Calculated properties

We ran DFT-PBEsol on BaFeAsO6 (#149) (remark: not the ground state; without LO-TO splitting) and found that its ω_max(Γ) is 694 1/cm.

We ran DFT-r2SCAN on BaLa2Se4 (#227) and found that its cell volume per atom is 37.9 Å^3/atom.